Calculated properties

Compound & Case & Theory & Remark & Result \\
\hline
breaking of the Si–N bond by an aqueous F⁻ ion in a Si(OSiH$_3$)$_3$-NHSiH$_3$ cluster representing silicon oxynitride & associative pathway, 3 additional explicit waters, etchant concentration 1 mol/L & ωB97M-V/C-PCM//B3LYP-D4 & this method missed its lab check & G(INT3, adduct) − G(separated reactants) at 25 °C 23.2 kJ/mol; free energy of the Si–N bond-breaking transition state TS4 relative to the isolated reactants at 25 °C 29.9 kJ/mol; G$_{rel}$ of the product complex (25 °C, reference: infinitely separated reactants) -2.2 kJ/mol \\
the aqueous conversion of [Ce(C2O4)(H2O)6]²⁺ (square antiprismatic, singlet, ligand bound by 2 carboxyl O) to [Ce(C2HO4)(OH)(H2O)6]²⁺ (tricapped trigonal prismatic, singlet, ligand bound by 2 carboxyl O, protonated at carboxyl O) & balanced by liquid water; ligand, in any protonation state: oxalate & ωB97M-V/SMD//B3LYP-D4 with no outer waters & not checked against measurements & standard ΔG at 25 °C 16.7 kJ/mol \\
amorphous In-Zn oxide (In:Zn = 1:2) & O atom (bonded to 2 In and 2 Zn at 2.04 to 2.26 Å), defect-free, quenched sample 2 & r²SCAN with semicore states & such values missed their lab check; a learned potential made the glass & ¹⁷O quadrupole coupling constant (C_Q) -2.19 MHz \\
gas-phase reaction AlH2(EtCp) → AlH + EtCpH & EtCpH: 1-ethylcyclopentadiene & transition-state theory on PBE0-D3(BJ) with Lindemann falloff & the same calculation in ωB97M-V missed its lab check on main-group rates; the saddle lies below the separated products; a bond opens before this saddle, over an unknown barrier & decadic logarithm of the maximum rate coefficient in s⁻¹ at 300 °C in 100 Pa of N$_2$ -5.0 \\